First-principles data

According to DFT (PBEsol), ZrHf5Sc2N2 (Amm2) has a maximum first-shell Hf–neighbour separation r_max of 2.353 angstrom.
At the DFT (PBE) level, FeB-type HfSi ([100] axis strained uniaxially by -1%) shows a maximum first-shell Hf–neighbour separation r_max of 2.877 angstrom and a mean transverse strain ε_trans of 0.295 %.
At the DFT (PBE) level, Ti3HfO8 (Immm) ([010] axis strained uniaxially by +1%) shows a maximum first-shell Hf–neighbour separation r_max of 2.102 angstrom and a mean transverse strain ε_trans of -0.103 %.
At the DFT (PBEsol) level, Ti2ZrHfN4 (Pmmm) (-1.2% equibiaxial strain in (100)) shows a maximum first-shell Hf–neighbour separation r_max of 2.171 angstrom and an εzz (z normal to the (100) plane) of 0.753 %.
According to DFT (PBEsol), TiHfO4 (C2/m) ([010] axis strained uniaxially by +3%) has a maximum first-shell Hf–neighbour separation r_max of 2.134 angstrom and a mean transverse strain ε_trans of -0.955 %.
At the DFT-LDA level, Pb3HfTi2O9 (Cmmm) (at 2 GPa) shows a maximum first-shell Hf–neighbour separation r_max of 2.045 angstrom and a dilatation ΔV/V of -1.019 %.
According to r2SCAN meta-GGA, ZrTa2HfSi4 (Pmm2) (+3% equibiaxial strain in (001)) has a maximum first-shell Hf–neighbour separation r_max of 3.132 angstrom and an εzz (z normal to the (001) plane) of -3.487 %.
At the DFT (PBE) level, Ti2ZrHfN2 (P21) (-3.6% equibiaxial strain in (010)) shows a maximum first-shell Hf–neighbour separation r_max of 2.247 angstrom and an εzz (z normal to the (010) plane) of 4.602 %.
According to DFT (PBE), Zr3HfO8 (Amm2) (-0.5% equibiaxial strain in (001)) has a maximum first-shell Hf–neighbour separation r_max of 2.062 angstrom and an εzz (z normal to the (001) plane) of 0.217 %.
According to r2SCAN meta-GGA, SnHfS3O (Cm) ([010] axis strained uniaxially by +2.4%) has a maximum first-shell Hf–neighbour separation r_max of 2.203 angstrom and a mean transverse strain ε_trans of -0.478 %.
According to DFT (PBEsol), SrSc2HfO6 (Imm2) (+0.75% biaxial strain in the (001) plane) has a maximum first-shell Hf–neighbour separation r_max of 2.084 angstrom and an εzz (z normal to the (001) plane) of -0.548 %.
At the DFT-LDA level, HfSiC2 (Cm) (-1% equibiaxial strain in (001)) shows a maximum first-shell Hf–neighbour separation r_max of 2.394 angstrom and an εzz (z normal to the (001) plane) of 0.654 %.
At the r2SCAN meta-GGA level, Pb2HfSnO6 (Pmm2) (-1% biaxial strain in the (010) plane) shows a maximum first-shell Hf–neighbour separation r_max of 2.125 angstrom and an εzz (z normal to the (010) plane) of 0.745 %.
According to DFT (PBE), TaHf5N6 (Amm2) (-1.6% equibiaxial strain in (001)) has a maximum first-shell Hf–neighbour separation r_max of 2.293 angstrom and an εzz (z normal to the (001) plane) of 0.894 %.
At the r2SCAN meta-GGA level, Mg4HfTiO8 (P2221) shows a maximum first-shell Hf–neighbour separation r_max of 2.121 angstrom.
At the DFT (PBE) level, Ni2CoHfSi4 (Pm) ([100] axis strained uniaxially by +1.6%) shows a maximum first-shell Hf–neighbour separation r_max of 3.390 angstrom and a mean transverse strain ε_trans of -0.602 %.